DFT results

| Compound | Space group | Functional | Result |
|---|---|---|---|
| Tl₂IrF₆ (thallium iridium fluoride) | P3̄m1 | HSE06 hybrid DFT | calculated band gap 1.96 eV |
| Y-Ni-Pd-Ga compound Y₂NiPd₃Ga₄ | P4̄m2 | r2SCAN meta-GGA | net moment 0.00 μB/atom |